| formula | system | functional | remark | result |
|---|---|---|---|---|
| amorphous In-Ga-Zn oxide (In:Ga:Zn = 1:3:6) | Ga atom (bonded to 4 O; 3.73 Å from the defect) at interstitial H (charge -1; as a hydroxyl; nearest metals Zn at 2.5 Å, Ga at 2.5 Å, In at 2.6 Å, Zn at 2.6 Å and Zn at 2.9 Å) | LAK on r2SCAN geometries | such values missed their lab check; a learned potential made the glass; metals trap two of the electrons, and in HSE06 such forms are almost never as stable as charge +1; includes a lasting rearrangement of the glass | quadrupole coupling C_Q of ⁷¹Ga -15.3 MHz |
| amorphous InGaZnO4 of low density (5.24 g/cm³) | Ga atom (bonded to 3 O; to 4 O without the defect; 2.76 Å from the defect) at an O vacancy (charge +2; the missing O was bonded to 2 Ga and 1 Zn; nearest metals Ga at 2.3 Å, Ga at 2.8 Å, Zn at 3.4 Å and In at 4.0 Å) | r2SCAN | such values missed their lab check; a learned potential made the glass | quadrupole coupling C_Q of ⁷¹Ga 60.6 MHz; field-gradient asymmetry η 0.12 |
| amorphous oxide of In and Ga in the atomic ratio 1:1 | Ga atom (bonded to 4 O; to 5 O without the defect; 2.43 Å from the defect) at interstitial H (charge -1; as a hydroxyl; nearest metals Ga at 2.4 Å, In at 2.6 Å, In at 2.7 Å, Ga at 2.8 Å and Ga at 2.9 Å) | r2SCAN | such values missed their lab check; a learned potential made the glass; the structure isn't a minimum in HSE06; metals trap two of the electrons, and in HSE06 such forms are almost never as stable as charge +1; includes a lasting rearrangement of the glass | quadrupole coupling C_Q of ⁷¹Ga -10.5 MHz; field-gradient asymmetry η 0.81 |
| amorphous oxide of Ga and Zn in the atomic ratio 2:1 | Ga atom (bonded to 4 O; 3.14 Å from the defect) at an O vacancy (charge +2; the missing O was bonded to 3 Ga; nearest metals Ga at 2.0 Å, Ga at 2.2 Å, Ga at 2.4 Å, Zn at 3.1 Å and Ga at 3.1 Å) | LAK on r2SCAN geometries | such values missed their lab check; a learned potential made the glass | quadrupole coupling C_Q of ⁷¹Ga 17.3 MHz |
| amorphous InGaZnO_x (In/Ga/Zn molar ratio 4/1/1) | Ga atom (bonded to 5 O; 2.46 Å from the defect) at interstitial H (charge -1; as a hydroxyl; nearest metals Ga at 2.5 Å, In at 2.6 Å, In at 2.7 Å, Ga at 2.8 Å and In at 3.1 Å) | HSE06 on r2SCAN geometries | such values missed their lab check; a learned potential made the glass; metals trap two of the electrons, and in HSE06 such forms are almost never as stable as charge +1; includes a lasting rearrangement of the glass; the sign means little, as η is near 1 | quadrupole coupling C_Q of ⁷¹Ga 10.0 MHz |
| amorphous InGaZnO_x (In/Ga/Zn molar ratio 1/2/1) | Ga atom (bonded to 4 O; 3.37 Å from the defect) at an O vacancy (charge +2; the missing O was bonded to 3 Ga; nearest metals Ga at 2.0 Å, Ga at 2.1 Å, Ga at 2.2 Å, Zn at 2.7 Å and Zn at 3.1 Å) | HSE06 on r2SCAN geometries | such values missed their lab check; a learned potential made the glass | quadrupole coupling C_Q of ⁷¹Ga -10.8 MHz |
| amorphous InGaZnO_x (In/Ga/Zn molar ratio 1/3/2) | Ga atom (bonded to 4 O; 3.61 Å from the defect) at an O vacancy holding one H (charge -1; as H on metal; the missing O was bonded to 1 In and 2 Ga; nearest metals Ga at 1.5 Å, Ga at 1.7 Å, In at 2.7 Å, Zn at 3.1 Å and In at 3.5 Å) | r2SCAN | such values missed their lab check; a learned potential made the glass; metals trap two of the electrons, and in HSE06 such forms are almost never as stable as charge +1 | quadrupole coupling C_Q of ⁷¹Ga 17.0 MHz; field-gradient asymmetry η 0.38 |
| amorphous InGaZnO_x (In/Ga/Zn molar ratio 5/1/6) | Ga atom (bonded to 4 O at 1.83 to 1.88 Å), quenched sample no. 2, free of defects | r2SCAN with semicore states | such values missed their lab check; a learned potential made the glass | quadrupole coupling C_Q of ⁷¹Ga 21.0 MHz |
| Ga2O3 (amorphous) | Ga atom (bonded to 4 O; to 5 O without the defect; 2.30 Å from the defect) at an O vacancy (charge 0; the missing O was bonded to 3 Ga; nearest metals Ga at 1.4 Å, Ga at 1.5 Å, Ga at 2.3 Å, Ga at 3.2 Å and Ga at 3.6 Å) | r2SCAN | such values missed their lab check; a learned potential made the glass | quadrupole coupling C_Q of ⁷¹Ga -25.5 MHz; field-gradient asymmetry η 0.79 |
| amorphous In-Ga oxide (In:Ga = 1:2) | Ga atom (bonded to 4 O; 3.04 Å from the defect) at an O vacancy holding two H (charge +2; as one H on metal and a hydroxyl; the missing O was bonded to 4 Ga; nearest metals Ga at 1.8 Å, Ga at 2.0 Å, Ga at 2.2 Å, Ga at 2.2 Å and Ga at 3.3 Å) | LAK on r2SCAN geometries | such values missed their lab check; a learned potential made the glass | quadrupole coupling C_Q of ⁷¹Ga 11.6 MHz |
| amorphous oxide of Ga and Zn in the atomic ratio 5:1 | Ga atom (bonded to 5 O; 3.46 Å from the defect) at interstitial H (charge -1; as a hydroxyl; nearest metals Ga at 2.3 Å, Zn at 2.8 Å, Ga at 3.0 Å, Ga at 3.1 Å and Ga at 3.1 Å) | HSE06 on r2SCAN geometries | such values missed their lab check; a learned potential made the glass; metals trap two of the electrons, and in HSE06 such forms are almost never as stable as charge +1 | quadrupole coupling C_Q of ⁷¹Ga 13.4 MHz |
| amorphous oxide of In and Ga in the atomic ratio 1:5 | Ga atom (bonded to 4 O; to 5 O without the defect; 2.13 Å from the defect) at an O vacancy (charge 0; the missing O was bonded to 3 Ga; nearest metals Ga at 1.5 Å, Ga at 1.8 Å, Ga at 2.1 Å, Ga at 3.2 Å and Ga at 3.5 Å) | r2SCAN | such values missed their lab check; a learned potential made the glass | quadrupole coupling C_Q of ⁷¹Ga -20.1 MHz; field-gradient asymmetry η 0.69 |
| amorphous oxide of Ga and Zn in the atomic ratio 1:2 | Ga atom (bonded to 4 O at 1.79 to 1.93 Å), quenched sample no. 2, free of defects | r2SCAN with semicore states | such values missed their lab check; a learned potential made the glass | quadrupole coupling C_Q of ⁷¹Ga -22.9 MHz |
| amorphous In-Ga-Zn oxide (In:Ga:Zn = 2:3:1) | Ga atom (bonded to 4 O at 1.80 to 1.90 Å) (the lower in coupling of 2 such), defect-free, quenched sample 1 | r2SCAN | such values missed their lab check; a learned potential made the glass | quadrupole coupling C_Q of ⁷¹Ga -19.4 MHz; field-gradient asymmetry η 0.55 |
| amorphous In-Ga-Zn oxide (In:Ga:Zn = 3:1:1) | Ga atom (bonded to 5 O; to 4 O without the defect; 3.80 Å from the defect) at an O vacancy (charge +2; the missing O was bonded to 2 In and 1 Zn; nearest metals In at 2.6 Å, In at 2.6 Å, Zn at 2.9 Å, Ga at 3.1 Å and In at 3.5 Å) | HSE06 on r2SCAN geometries | such values missed their lab check; a learned potential made the glass; includes a lasting rearrangement of the glass | quadrupole coupling C_Q of ⁷¹Ga 16.7 MHz |
| amorphous InGaZnO_x (In/Ga/Zn molar ratio 4/2/3) | Ga atom (bonded to 4 O at 1.80 to 1.85 Å), quenched sample no. 3, free of defects | r2SCAN with semicore states | such values missed their lab check; a learned potential made the glass | quadrupole coupling C_Q of ⁷¹Ga -8.8 MHz |